compound & case & theory & remark & result \\
\hline
the aqueous cleavage of the Si-O bond of Si(CH3)(OH)2-OSiH3 (a cluster model of a low-k organosilicate) by water & 2 further explicit waters, in pure water, associative path & PBE0-D3(BJ)/SMD//B3LYP-D4 & this method missed its lab check & effective activation Gibbs energy at 25 °C (maximum rise above the lowest preceding minimum, reactants included) 109.5 kJ/mol; decadic logarithm of the Eyring–Polanyi rate per bond in s⁻¹ at 25 °C in neat water -6.4 \\
HF$_{2}$⁻-mediated Ge–O bond scission in the SiGe model cluster Ge(SiH$_{3}$)$_{3}$-OH in water & plus 3 explicit H2O, etchant conc. 1 M, proceeding associatively & LC-ωPBE-D3(BJ)/SMD//B3LYP-D4 & this method missed its lab check & effective activation Gibbs energy at 25 °C (maximum rise above the lowest preceding minimum, reactants included) 47.2 kJ/mol; log10 of the pseudo-first-order Eyring rate constant per bond in s⁻¹ at 25 °C and 1 mol/L etchant 4.5 \\
the aqueous cleavage of the Ge-O bond of Ge(OH)3-OSiH3 (a cluster model of SiGe's oxide) by HF2⁻ & 6 further explicit waters, etchant at 1 mol/L, associative path & ωB97M-V/C-PCM//B3LYP-D4 & this method missed its lab check & effective activation Gibbs energy at 25 °C (maximum rise above the lowest preceding minimum, reactants included) 32.6 kJ/mol; log10 of the pseudo-first-order Eyring rate constant per bond in s⁻¹ at 25 °C and 1 mol/L etchant 7.1 \\
the aqueous cleavage of the Si-O bond of Si(OH)F2-OSi(OH)3 (a cluster model of SiO2) by HO2⁻ (keeping its O-O bond) & 3 further explicit waters, etchant at 1 mol/L, associative path & r²SCAN-D4/SMD//B3LYP-D4 & this method missed its lab check & effective activation Gibbs energy at 25 °C (maximum rise above the lowest preceding minimum, reactants and off-path minima included) 64.4 kJ/mol; log10 of the pseudo-first-order Eyring rate constant per bond in s⁻¹ at 25 °C and 1 mol/L etchant 1.5 \\
aqueous oxidation of the Ge-H bond of GeH$_{3}$-H by H$_{2}$O$_{2}$ with F⁻ & 3 extra waters included explicitly, relative to the preassociated etchant at 1 M, single-step oxidation path & LC-ωPBE-D3(BJ)/SMD//B3LYP-D4 & this method missed its lab check; ωB97M-V's barriers for Ge and SiGe are far above those from measured etch rates & effective activation Gibbs energy at 25 °C (maximum rise above the lowest preceding minimum, reactants included) 186.3 kJ/mol; base-10 logarithm of the per-bond Eyring rate in s⁻¹ at 25 °C and a pre-associated etchant concentration of 1 mol L⁻¹ -19.8 \\
aqueous cleavage of the Si-O bond of Si(CH=CH2)(CH3)2-OSiH3 (a cluster model of a silylated oxide or low-k film) by acid hydrolysis with H3O⁺ & 3 additional explicit water molecules, 1 M etchant, direct pathway without adduct formation & LC-ωPBE-D3(BJ)/SMD//B3LYP-D4 & this method missed its lab check; probably too high, as the hydronium must stay beside the bond & effective activation Gibbs energy at 25 °C (maximum rise above the lowest preceding minimum, reactants included) 92.2 kJ/mol; log10 of the pseudo-first-order Eyring rate constant per bond in s⁻¹ at 25 °C and 1 mol/L etchant -3.4 \\
Sn-O bond scission of SnF$_{3}$-OSi(OH)$_{3}$ by water in aqueous solution, as a cluster model of Sn silicate & hydrolysis in pure water, 3 additional explicit water molecules & PBE0-D3(BJ)/SMD//B3LYP-D4 & this method missed its lab check; the metal has fewer neighbors than in many solids, so may react far more easily than its film; the metal may hold too few waters; ωB97M-V's barriers on metals are below measured ones; forms with a further bridge, which can be much lower, were left out & effective activation Gibbs energy at 25 °C (maximum rise above the lowest preceding minimum, reactants included) 72.5 kJ/mol; decadic logarithm of the Eyring–Polanyi rate per bond in s⁻¹ at 25 °C in neat water 0.1 \\
the aqueous cleavage of the Si-Si bond of SiH(SiH3)2-SiH3 (a cluster model of silicon) by OH⁻ & 1 further explicit water, etchant at 1 mol/L, associative path & ωB97M-V/SMD//B3LYP-D4 & this method missed its lab check; with so few waters the barrier may be far off & effective activation Gibbs energy at 25 °C (maximum rise above the lowest preceding minimum, reactants included) 32.1 kJ/mol; log10 of the pseudo-first-order Eyring rate constant per bond in s⁻¹ at 25 °C and 1 mol/L etchant 7.2; log_10 of the second-order transition-state theory rate constant per bond in M⁻¹ s⁻¹ (25 °C, dilute limit) 7.2 \\
the aqueous cleavage of the Si-Si bond of SiF3-SiH2PH2 (a cluster model of phosphorus-doped silicon) by HF & 3 further explicit waters, etchant at 1 mol/L, an alternative to the lowest path found, associative path & DLPNO-CCSD(T)/CBS//B3LYP-D4 plus ωB97M-V/SMD solvation & this method missed its lab check & effective activation Gibbs energy at 25 °C (maximum rise above the lowest preceding minimum, reactants included) 124.1 kJ/mol \\
aqueous cleavage of the Ge-O bond of Ge(GeH3)(OH)2-OGeH3 (a cluster model of germanium's native oxide) by F⁻ & plus 3 explicit H2O, etchant conc. 1 M, proceeding associatively & r²SCAN-D4/SMD//B3LYP-D4 & this method missed its lab check & effective activation Gibbs energy at 25 °C (maximum rise above the lowest preceding minimum, reactants included) 63.1 kJ/mol; log10 of the pseudo-first-order Eyring rate constant per bond in s⁻¹ at 25 °C and 1 mol/L etchant 1.7 \\
HF$_{2}$⁻-mediated Si–O bond scission in the SiO$_{2}$ model cluster Si(OSiH$_{3}$)F$_{2}$-OSiH$_{3}$ in water & 1 further explicit water, etchant at 1 mol/L, a second alternative to the lowest path found, associative path & DLPNO-CCSD(T)/CBS//B3LYP-D4 plus ωB97M-V/SMD solvation & this method missed its lab check; with so few waters the barrier may be far off & effective activation Gibbs energy at 25 °C (maximum rise above the lowest preceding minimum, reactants included) 54.3 kJ/mol \\
the aqueous cleavage of the Si-H bond of SiH-H on an edge of a ten-atom cage cut from silicon and capped with H, as on a (100) face (a cluster model of silicon) by water (helped by NH3) & 3 further explicit waters, etchant at 1 mol/L, associative path & r²SCAN-D4/SMD//B3LYP-D4 & this method missed its lab check & effective activation Gibbs energy at 25 °C (maximum rise above the lowest preceding minimum, reactants included) 79.4 kJ/mol; log10 of the pseudo-first-order Eyring rate constant per bond in s⁻¹ at 25 °C and 1 mol/L etchant -1.1 \\
solution-phase oxidation by HO$_{2}$⁻ of the Si–Si linkage in Si(SiH$_{3}$)(OH)$_{2}$–SiH$_{3}$ (a cluster mimicking silicon, with water as solvent) & 1 M etchant, +6 explicit H2O, multi-step oxidation & ωB97M-V/C-PCM//B3LYP-D4 & this method missed its lab check & effective activation Gibbs energy at 25 °C (maximum rise above the lowest preceding minimum, reactants included) 37.6 kJ/mol; log10 of the pseudo-first-order Eyring rate constant per bond in s⁻¹ at 25 °C and 1 mol/L etchant 6.2 \\
reaction of Ga(NH$_{2}$)$_{2}$(NH$_{3}$)–NHGa(NH$_{2}$)$_{2}$(NH$_{3}$) (model compound for GaN) with HF and the H$_{3}$O⁺ ion that cleaves the Ga–N linkage in water & with 3 extra waters treated explicitly, 1 mol L⁻¹ preassembled etchant, metal first coordinates the incoming group & r²SCAN-D4/SMD//B3LYP-D4 & this method missed its lab check; the metal has fewer neighbors than in many solids, so may react far more easily than its film; the metal may hold too few waters; ωB97M-V's barriers on metals are below measured ones; forms with a further bridge, which can be much lower, were left out & effective activation Gibbs energy at 25 °C (maximum rise above the lowest preceding minimum, reactants included) 68.1 kJ/mol; base-10 logarithm of the per-bond Eyring rate in s⁻¹ at 25 °C and a pre-associated etchant concentration of 1 mol L⁻¹ 0.9 \\
reaction Si(CH$_{2}$CH$_{2}$CF$_{3}$)(CH$_{3}$)$_{2}$-OSiH$_{3}$ + HF$_{2}$⁻ (aqueous Si–O cleavage, cluster model for silylated oxides or low-k films) & 3 extra explicit H2O, [etchant] = 1 M, direct, adduct-free alternative to the lowest pathway found & LC-ωPBE-D3(BJ)/SMD//B3LYP-D4 & this method missed its lab check & effective activation Gibbs energy at 25 °C (maximum rise above the lowest preceding minimum, reactants included) 99.2 kJ/mol \\
aqueous-phase scission of the silicon–oxygen bond in Si(OH)$_{2}$F-OSiH$_{3}$ (a molecular model for SiO$_{2}$) by HF & 6 added explicit waters, c(etchant) = 1 mol/L, associative path instead of the lowest path located & ωB97M-V/SMD//B3LYP-D4 & this method missed its lab check & effective activation Gibbs energy at 25 °C (maximum rise above the lowest preceding minimum, reactants included) 34.3 kJ/mol \\
breaking of the tungsten-oxygen (W-O) bond of the WO$_{3}$ model cluster WO$_{2}$(OH)-OWO$_{2}$OH by ethanedioic acid in water & alternative path (not the lowest found) with the incoming ligand adding to the metal first, 3 extra explicit waters, 1 M etchant & r²SCAN-D4/SMD//B3LYP-D4 & this method missed its lab check; rough, as a constrained structure stands in for a saddle; the metal has fewer neighbors than in many solids, so may react far more easily than its film; the metal may hold too few waters; ωB97M-V's barriers on metals are below measured ones; forms with a further bridge, which can be much lower, were left out & effective activation Gibbs energy at 25 °C (maximum rise above the lowest preceding minimum, reactants included) 53.0 kJ/mol \\
H$_{2}$F$_{3}$⁻-induced splitting of the Si–N bond of the water-solvated silicon nitride cluster Si(NH$_{2}$)$_{2}$(OH)-NH$_{2}$ & 3 added explicit waters, c(etchant) = 1 mol/L, associative path instead of the lowest path located & DLPNO-CCSD(T)/CBS//B3LYP-D4 plus ωB97M-V/SMD solvation & this method missed its lab check; ωB97M-V's Si-N barriers are far below those from measured etch rates & effective activation Gibbs energy at 25 °C (maximum rise above the lowest preceding minimum, reactants included) 35.5 kJ/mol \\
cleavage of the Si–O bond in the Hf silicate model cluster Si(OH)$_{3}$-OHf(OH)$_{3}$ by aqueous HF$_{2}$⁻ & plus 3 explicit H2O, etchant conc. 1 M, proceeding associatively & ωB97M-V/C-PCM//B3LYP-D4 & this method missed its lab check; the metal has fewer neighbors than in many solids, so may react far more easily than its film; the metal may hold too few waters; forms with a further bridge, which can be much lower, were left out & effective activation Gibbs energy at 25 °C (maximum rise above the lowest preceding minimum, reactants included) 60.8 kJ/mol; log10 of the pseudo-first-order Eyring rate constant per bond in s⁻¹ at 25 °C and 1 mol/L etchant 2.1 \\
oxidation by aqueous H$_{2}$SO$_{5}$ of the Si–H bond in SiGe modeled as a SiH(GeH$_{3}$)$_{2}$–H cluster & 3 extra waters included explicitly, relative to the preassociated etchant at 1 M, single-step oxidation path & LC-ωPBE-D3(BJ)/SMD//B3LYP-D4 & this method missed its lab check; B3LYP-D4 and ωB97M-V disagree, so the saddle may be misplaced & effective activation Gibbs energy at 25 °C (maximum rise above the lowest preceding minimum, reactants included) 152.2 kJ/mol; base-10 logarithm of the per-bond Eyring rate in s⁻¹ at 25 °C and a pre-associated etchant concentration of 1 mol L⁻¹ -13.9 \\
hydrolytic Si–N scission mediated by aqueous H$_{3}$PO$_{4}$ in a Si(NH$_{2}$)$_{2}$F-NHSiH$_{3}$ cluster representing silicon nitride & plus 3 explicit H2O, etchant conc. 1 M, proceeding associatively & r²SCAN-D4/SMD//B3LYP-D4 & this method missed its lab check; probably overstates the barrier, as another protonated group would leave first; another of the molecules may react from a side branch more easily; ωB97M-V's Si-N barriers are far below those from measured etch rates & effective activation Gibbs energy at 25 °C (maximum rise above the lowest preceding minimum, reactants included) 63.7 kJ/mol; log10 of the pseudo-first-order Eyring rate constant per bond in s⁻¹ at 25 °C and 1 mol/L etchant 1.6 \\
the aqueous cleavage of the Si-N bond of Si(NH2)3-NH2 (a cluster model of silicon nitride) by F⁻ & 4 further explicit waters, etchant at 1 mol/L, associative path & LC-ωPBE-D3(BJ)/SMD//B3LYP-D4 & this method missed its lab check; ωB97M-V's Si-N barriers are far below those from measured etch rates & effective activation Gibbs energy at 25 °C (maximum rise above the lowest preceding minimum, reactants included) 57.7 kJ/mol; log10 of the pseudo-first-order Eyring rate constant per bond in s⁻¹ at 25 °C and 1 mol/L etchant 2.7 \\
aqueous-phase hydrolysis of the Hf-O linkage by water in the Hf(OH)$_{3}$-OHf(OH)$_{3}$ cluster representing HfO$_{2}$ & hydrolysis in pure water, 6 additional explicit water molecules & r²SCAN-D4/SMD//B3LYP-D4 & this method missed its lab check; the metal has fewer neighbors than in many solids, so may react far more easily than its film; the metal may hold too few waters; ωB97M-V's barriers on metals are below measured ones; forms with a further bridge, which can be much lower, were left out & effective activation Gibbs energy at 25 °C (maximum rise above the lowest preceding minimum, reactants included) 45.8 kJ/mol; decadic logarithm of the Eyring–Polanyi rate per bond in s⁻¹ at 25 °C in neat water 4.8 \\
Hf-O bond scission of HfF$_{3}$-OSi(OH)$_{3}$ by water in aqueous solution, as a cluster model of Hf silicate & hydrolysis in pure water, 3 additional explicit water molecules & PBE0-D3(BJ)/SMD//B3LYP-D4 & this method missed its lab check; the metal has fewer neighbors than in many solids, so may react far more easily than its film; the metal may hold too few waters; ωB97M-V's barriers on metals are below measured ones; forms with a further bridge, which can be much lower, were left out & effective activation Gibbs energy at 25 °C (maximum rise above the lowest preceding minimum, reactants included) 64.0 kJ/mol; decadic logarithm of the Eyring–Polanyi rate per bond in s⁻¹ at 25 °C in neat water 1.6 \\